Calculations on an isolated H adatom on a 1T-PtS₂ monolayer with HSE06//r2SCAN+rVV10 (remark: the same calculation in r2SCAN+rVV10 missed its lab check on barriers) yield a hopping diffusion barrier in the easiest direction of 0.931 eV.

With RPBE, we obtain for a single H adatom on Zr(0001) (remark: the same calculation in r2SCAN+rVV10 missed its lab check on barriers; the program warned about an electronic state; the slab's magnetism may be an artefact) a hopping diffusion barrier in the easiest direction of 0.275 eV.

With r2SCAN+rVV10, we obtain for a single In adatom on W(110) (remark: this method missed its lab check on barriers) a hopping diffusion barrier in the easiest direction of 0.299 eV.

Calculations on a single Co adatom on Mo(110) with Ti in a quarter of its top layer with DFT-PBEsol (remark: not checked against measurements; functionals disagree on its spin; the added element's arrangement is assumed) yield a hopping diffusion barrier in the easiest direction of 0.693 eV.

Calculations on a single Ru adatom on Au(111) under 1.5% of biaxial tension with r2SCAN+rVV10 (remark: not checked against measurements) yield a hopping diffusion barrier in the easiest direction of 0.106 eV and a barrier for exchange with a surface atom of 0.713 eV.

With rev-vdW-DF2, we obtain for a single Pd adatom on 4H-SiC(0001), with one H on each top Si atom (remark: the same calculation in r2SCAN+rVV10 missed its lab check on barriers) a hopping diffusion barrier in the easiest direction of 0.193 eV.

Calculations on a single C adatom on bare CoSi2(111), ending in a Si-Co-Si trilayer with RPBE (remark: the same calculation in r2SCAN+rVV10 missed its lab check on barriers) yield a hopping diffusion barrier in the easiest direction of 0.698 eV.

With rev-vdW-DF2, we obtain for a single Fe adatom on monolayer 1T-PtSe2 (remark: the same calculation in r2SCAN+rVV10 missed its lab check on barriers) a hopping diffusion barrier in the easiest direction of 0.538 eV.

Calculations on a single B adatom on the Ti(0001) surface with RPBE (remark: the same calculation in r2SCAN+rVV10 missed its lab check on barriers; the adatom is metastable, as it's lower once it enters or rearranges the surface) yield a hopping diffusion barrier in the easiest direction of 0.234 eV.

Calculations on a single Na adatom on bare RuAl(110) with r2SCAN+rVV10 (remark: this method missed its lab check on barriers; the program warned about an electronic state; the slab's magnetism may be an artefact) yield a hopping diffusion barrier in the easiest direction of 0.072 eV and a hopping diffusion barrier in the second easiest direction of 0.130 eV.

With DFT-PBEsol, we obtain for a single Ta adatom on the Hf(0001) surface (remark: the same calculation in r2SCAN+rVV10 missed its lab check on barriers) a hopping diffusion barrier in the easiest direction of 0.095 eV.

Calculations on a single Cu adatom on Al(111) with Ir in a quarter of its top layer with r2SCAN+rVV10 (remark: not checked against measurements; a lower route may have been missed; a lower site may have been missed; the adatom is metastable, as it's lower once it enters or rearranges the surface; it may sink or react before it hops; the adatom is partly embedded, or the surface buckles under it; probably depends on the cell's size; the added element's arrangement is assumed) yield a hopping diffusion barrier in the easiest direction of 1.742 eV.

Calculations on a single Pt adatom on Rh(111) under 1.5% of biaxial tension with r2SCAN+rVV10 (remark: not checked against measurements; the slab's magnetism may be an artefact) yield a hopping diffusion barrier in the easiest direction of 0.192 eV.

With r2SCAN+rVV10, we obtain for an adsorbed Cr monomer on clean NiSi(010) (Miller indices referred to the Pnma cell with shortest edge b) (remark: this method missed its lab check on barriers; the adatom is metastable, as it's lower once it enters or rearranges the surface; the thin slab distorts; the surface is metastable, as it has a lower form) a hopping diffusion barrier in the easiest direction of 0.882 eV and a hopping diffusion barrier in the second easiest direction of 1.442 eV.

With RPBE, we obtain for an individual Au adatom on Ag(111) at +3% (tensile) in-plane biaxial strain (remark: not checked against measurements) a hopping diffusion barrier in the easiest direction of 0.086 eV.

Calculations on an isolated Ir adatom on monolayer MoS₂ under 3% biaxial tensile strain with HSE06//r2SCAN+rVV10 (remark: the same calculation in r2SCAN+rVV10 missed its lab check on barriers) yield a hopping diffusion barrier in the easiest direction of 0.644 eV.

Calculations on a single Na adatom on bare GaN(10-10) with HSE06//r2SCAN+rVV10 (remark: the same calculation in r2SCAN+rVV10 missed its lab check on barriers) yield a hopping diffusion barrier in the easiest direction of 0.163 eV and a hopping diffusion barrier in the second easiest direction of 0.840 eV.

With RPBE, we obtain for isolated Ta(ads) on biaxially strained Ni(111) (ε = −1.5%, compressive) (remark: not checked against measurements) a hopping diffusion barrier in the easiest direction of 0.090 eV.

Calculations on the Cu adatom on pseudomorphic 2 ML Ni/Ru(0001) with RPBE (remark: not checked against measurements; the adatom is metastable, as it's lower once it enters or rearranges the surface; it's partly embedded in the top layer; the added element's arrangement is assumed) yield a hopping diffusion barrier in the easiest direction of 0.090 eV and a barrier for exchange with a surface atom of 0.248 eV.

With rev-vdW-DF2, we obtain for a lone Sb ad-atom directly on NiAl(110), with no layer in between (remark: the same calculation in r2SCAN+rVV10 missed its lab check on barriers) a hopping diffusion barrier in the easiest direction of 0.486 eV and a hopping diffusion barrier in the second easiest direction of 0.565 eV.